First-principles data

Ta on the Si sublattice at the (131) twin in C54 TiSi2 (1.37 nm⁻² solute, setting a < b < c) was studied in r2SCAN (remark: not checked against measurements), where its energy of segregation from the same kind of site in bulk TiSi2 to the most stable site (negative if bound) equals -1.05 eV.